{"compound": "amorphous SiO2 with 4.1 OH per nm²", "system": "reaction O-H* + Ru(tmm)(CO)3 → O-Ru(CO)3(tmm·H)* (Ru(tmm)(CO)3 = tricarbonyl(trimethylenemethane)ruthenium) at a full inhibitor layer of trimethoxy(phenyl)silane (bound by SiPh(OMe)3 + H* → SiC8H11O2* + CH4O; 2.1 per nm²), 1.45 nm² cell", "method": "optB88-vdW//r²SCAN+rVV10", "remark": "not checked against measurements; one patch of a glass that a learned potential made; the slab has a lower form", "TS energy relative to separated reactants [eV]": 0.86, "activation barrier relative to the adsorbed state [eV]": 1.71, "transition-state destabilization by the inhibitor (positive if raised), inhibited minus uninhibited surface at their respective best sites [eV]": 0.96, "ΔE, separated reactants → adsorbed products [eV]": -0.15}
{"compound": "amorphous Ga-Zn oxide (Ga:Zn = 2:1)", "system": "O atom (bonded to 2 Ga and 1 Zn; 2.73 Å from the defect) at an O vacancy holding two H (charge 0; as two H on metals; the missing O was bonded to 3 Ga; nearest metals Ga at 1.9 Å, Ga at 2.0 Å, Ga at 2.4 Å, Ga at 3.3 Å and Ga at 3.4 Å)", "method": "HSE06 on r²SCAN geometries", "remark": "such values missed their lab check; a learned potential made the glass; the sign means little, as η is near 1", "¹⁷O quadrupole coupling constant (C_Q) [MHz]": -3.59}